Simulation summary

crystal optics for second-harmonic generation (r2SCAN's bands, shifted to HSE06's gap) run on Na2As2SeS3 (P1, #1), wavelength: 1550 finished: walk-off angle along the optimal phase-matching direction at 1550 nm = 11.5 deg, birefringence Δn at 1550 nm = 0.547, shortest phase-matched second-harmonic wavelength = 651 nm